Simulation summary

With r2SCAN, we obtain for Pt impurity in B2Zr (P6/mmm) (element-rich limits at μi = μi(pure element) or where a vacancy formation energy reaches zero, other compounds neglected) (remark: not checked against measurements; may not be converged with the cell's size; this route is in doubt) an equilibrium activation energy of diffusion as an interstitial, from its most stable site (Zr-rich) of 9.63 eV and an equilibrium activation energy of diffusion as an interstitial, from its most stable site (B-rich) of 9.16 eV.